P_Ge at a Ge dangling-bond site backed by three Ge atoms near the Ge(001)/GeO2 interface, 0.8 Å from interface 1 on the Ge side | HSE06 hybrid DFT (remark: one site in one model; not checked against measurements) | passivation reaction energy (negative if exothermic) exchanging atoms with black P and Ge (Fermi level at mid-gap of Ge) -0.70 eV